First-principles data

Lu4Pd3PtSi4 (space group C2) by DFT-r2SCAN → formation enthalpy -1.00 eV/atom
CuRuYLa, (110) surface slab, roughly 7 Å in thickness, outermost Cu sites occupied by Ag by DFT-PBEsol → density of states within about 0.2 eV of the Fermi energy 0.723 states/eV per atom
Zn3Hg2CdSe6 (space group Pmm2), point defect V_Se (q = 0) (site 3 of 6), 24-atom simulation cell by DFT-HSE06 → theoretical max. energy gap near EF 1.655 eV, theoretical HOMO-LUMO gap 1.655 eV
TaLiO2 (space group P6_3/mmc), (11-20) facet, 4.3 Å thin film by DFT-HSE06 → theoretical direct band gap 0.342 eV
Al3Ga2In3As8 (space group P222) by DFT-r2SCAN → a-axis lattice constant 5.820 Å, lattice parameter b 5.831 Å, c 11.70 Å
Ga3PAs2 (space group C222), point defect V_As (q = 0) (site 1 of 3), 24-atom cell, chemical potentials of the pure elements by DFT-r2SCAN → defect formation energy 3.58 eV
Pt2VSSe5 (space group Cm), isolated sheet, 1 monolayer by DFT-r2SCAN → maximum site-projected spin moment 1.250 μB
AuRu2Nb2 (space group P4/mbm), point defect Ni_Au, 1 out of 6 by mBEEF (remark: doubtful: it includes the strain energy of another functional's geometry) → ΔE_sub 0.91 eV
La3CSb (space group Pm-3m), point defect Sr_La, 1 out of 24 by DFT-r2SCAN → a-axis lattice constant 5.191 Å, mean distance between the dopant and its 2 nearest neighbours 2.684 Å, relative change in mean atomic volume 0.272 %
uranium dinitride (space group Fm-3m), point defect O_N, 1 out of 32 by DFT-PBEsol → theoretical max. energy gap near EF 0.729 eV, theoretical HOMO-LUMO gap 0.000 eV
ZnIr4La2Ge3 (space group P-4m2), point defect Hg_Zn, 1 out of 4 by DFT-r2SCAN → a-axis lattice constant 4.252 Å, c 10.40 Å, mean distance between the dopant and its 4 nearest neighbours 2.661 Å, relative change in mean atomic volume 1.012 %
Ga3PdSc4 (space group Pmm2), point defect Hf_Sc (next to 7 Ga), 1 out of 16 by DFT-PBEsol → density of states within about 0.4 eV of the Fermi energy 0.783 states/eV per atom
Al7PSb6 (space group I-4m2), point defect P_Al (q = 0) (site 1 of 4), 28-atom simulation cell by rMGGAC → theoretical max. energy gap near EF 0.530 eV, theoretical HOMO-LUMO gap 0.000 eV
Ni3PtGeSi3 (space group R3), point defect Sb_Ge, 1 out of 4 by DFT-r2SCAN → ΔE_sub -0.42 eV
Cu2NiIr (space group P4mm), (110) facet, 3.7 Å thin film by DFT-r2SCAN → average nearest-neighbour interatomic distance 2.433 Å, slab thickness between the outermost nuclei 1.798 Å, shortest nearest-neighbor distance 2.424 Å
ZnBa2O3 (space group C2/c), point defect C_O (site 1 of 4), 1 out of 12 by DFT-PBEsol → ΔE_sub 7.38 eV